Simulation summary

Crystal, Symmetry, Case, Theory, Remark, Electronic density of states near the Fermi level (within about 0.4 eV) [states/eV per atom]
Ti₃ZrSi₄, "Pm, No. 6", "neutral boron at an interstitial site, 32 atoms/cell", DFT (PBE), "doubtful: the average over energy may be far from the value at the Fermi level itself, and can even change the other way", 0.420